Simulation summary

Tl (P6_3/mmc) by LDA → D(E) averaged from about 0.2 eV below to about 0.2 eV above EF 0.406 states/eV per atom, Drude plasma energy ħω_p averaged over directions 7.989 eV, unscreened plasma energy in the basal plane 7.473 eV, intraband plasma frequency ωp (E ∥ c) 8.932 eV, orientation-averaged ρλ product 10.59 10⁻¹⁶ Ω m², basal-plane ρλ 12.09 10⁻¹⁶ Ω m²